Calculated properties

CoS in No. 216, temperature: 300 / r2SCAN (remark: without scattering by spins) / largest eigenvalue of κ_lat (r2SCAN, phonon BTE, T = 300 K) 67.49 W/mK / mean κ_lat at room temperature with no phonon–isotope scattering (r2SCAN phonon BTE) 68.04 W/mK / r2SCAN-BTE κ_l ∥ a at room temperature 67.49 W/mK / lattice contribution to the thermal conductivity along b at room temperature (Boltzmann transport, r2SCAN meta-GGA) 67.49 W/mK / c-axis lattice thermal conductivity at room temperature from the Boltzmann transport equation with r2SCAN 67.49 W/mK
MoNb2Se in No. 129, spin-orbit: if heavy / linear response in r2SCAN / total EPC strength 0.84
PtGeO4 in No. 109 / r2SCAN / magnetic moment per atom 0.00 Bohr magnetons per atom
NbTlS3 in No. 62 / r2SCAN+rVV10 / atomic volume 22.9 A^3/atom
Au3Sc3Sb4 in No. 220 / r2SCAN / E_f -0.68 eV/atom
Tc2MoSi in No. 123, spin-orbit: if heavy / isotropic Eliashberg theory in r2SCAN / isotropic Eliashberg T_c (r2SCAN, SOC-corrected where applicable) 1.0 K
AlCoCu2O4 in No. 164, temperature: 300, mass of: Co, mass: 27.0 / Boltzmann equation in r2SCAN, with Co's mass set to 27 / r2SCAN Boltzmann-transport lattice thermal conductivity κ_lat at room temperature, averaged over x, y and z, with the mass of one element artificially changed 76.72 W/mK / phonon thermal conductivity κ_ph in the highest-κ direction at room temperature, from the Boltzmann equation with r2SCAN and a modified mass for one element 85.15 W/mK / smallest principal component of the lattice thermal conductivity tensor at room temperature from the Boltzmann transport equation with r²SCAN and a modified mass for one element 72.51 W/mK / ratio of κ_ph along the most conductive direction to that along the least conductive at room temperature with one element assigned a different mass (Boltzmann transport, r²SCAN meta-GGA) 1.17 / κ_lat (avg., isotopically pure, 300 K, r2SCAN-BTE, mass of one element modified) 78.20 W/mK / average phonon linewidth-to-frequency ratio at room temperature from the r2SCAN Boltzmann transport equation with the mass of one element modified 1.34 %
InCdHgCuS4 in No. 82 / r2SCAN+rVV10 / signed distance to the hull of all other phases (positive above) 11 meV/atom / E_coh per atom 3.21 eV/atom
Cu2Pd2Li in No. 38 / r2SCAN / ρ 9.00 g/cm^3 / signed distance to the hull of all other phases (positive above) 16 meV/atom / E_coh per atom 3.74 eV/atom / DOS(E_F) 0.24 per eV per atom
CaCu3O4 in Pm-3n / r2SCAN+U / bulk elastic modulus 166 GPa
PtFeKO4 in No. 10 / r2SCAN+U / bulk elastic modulus 80 GPa
Zn2HgTe2I2 in No. 115, carriers: both / HSE06 / N_v*K* for holes (HSE06) 0.9 / assured p-type complexity factor at the HSE06 level 0.9 / minimum same-k energy spacing between the topmost valence band and the next near the valence band maximum in HSE06 0.16 eV / average effective mass of the heavier carrier (HSE06) 0.57 m0
Ti2Mg15O14NF4 in No. 10 / r2SCAN / atomic volume 9.7 A^3/atom
TlKCs2F6 (100) surface in No. 225 / r2SCAN+rVV10 / surface energy per unit area 0.42 J/m²
Sc2WB6 in Pbam, (021) surface / r2SCAN / surface energy per unit area 2.81 J/m²
Sc3MgB4N2 in R-3m, spin-orbit: if heavy / phonons alone in r2SCAN, at 300 K / intrinsic (phonon-limited) resistivity ρ at room temperature 22.52 μΩ-cm / conduction-electron mean free path at room temperature calculated with r2SCAN plus any correction for spin-orbit interaction 12.5 nm
Al2Zn3Si7Se4 in No. 115 / HSE06 / smallest vertical energy difference, up to 5 eV, between the electron band and the next band near the conduction band edge in HSE06 0.05 eV
ordered LiMg0.5Hg0.375Zn0.125P in No. 115 / TASK / calculated band gap 1.81 eV
AuPt2Ba2 in No. 71 / r2SCAN / Allen-Dynes logarithmic average frequency ω_ln calculated with the r2SCAN functional 6.7 meV / λ × mean-squared phonon energy 23 meV²
half-Heusler RuZrTe / HSE06 / calculated band gap 1.75 eV
Sn4CrZn7N12 in No. 31, gap: HSE06, wavelength: 193, period: 100, width: 30, height: 150 / r2SCAN with the gap of HSE06, with independent particles / real part of the film's complex refractive index at 193 nm 2.21 / extinction coefficient κ of the film at a wavelength of 193 nm 1.27
CoZnS2 in No. 115, temperature: 300, mass of: Co, mass: 9.0 / Boltzmann equation in r2SCAN+rVV10, with Co's mass set to 9 / average phonon linewidth-to-frequency ratio at room temperature from the r2SCAN Boltzmann transport equation with the mass of one element modified 0.64 % / coherence fraction κ_C/(κ_P + κ_C) at room temperature from r2SCAN BTE calculations with one element's mass modified 0.17 % / 4-phonon to total scattering rate ratio τ_4ph⁻¹/τ_tot⁻¹ for heat-carrying modes with one element's mass rescaled (phonon BTE, r2SCAN, 300 K) 11.4 % / mean free path above which phonons carry half of the heat at room temperature (Boltzmann transport equation, r²SCAN, altered mass for one element) 174.7 nm
ordered In0.2Al0.8N in No. 36 / r2SCAN+rVV10 / ρ 4.33 g/cm^3 / signed distance to the hull of all other phases (positive above) 22 meV/atom / E_coh per atom 5.51 eV/atom
GaCu32Li16Ge3Si12 in No. 229 / r2SCAN / optical transmission window width above the lowest-energy plasmon 0.00 eV / energy width of the hyperbolic regime 0.00 eV / C*_ab 52 / CIELAB L* 60 / colour coordinate a* 50 / colour coordinate b* -14